Calculated properties

SevenNet-0 (machine-learned potential) gives Sc6Sn2S in P-3m1 (remark: without LO-TO splitting) a highest phonon wavenumber at q = 0 (without LO–TO splitting) of 301 cm^-1.
PET-OMat-S (machine-learned potential) predicts that PtNi<sub>7</sub> intermetallic in Cmmm, no. 65 (remark: without LO-TO splitting) has a highest phonon wavenumber at q = 0 (without LO–TO splitting) of 270 cm^-1.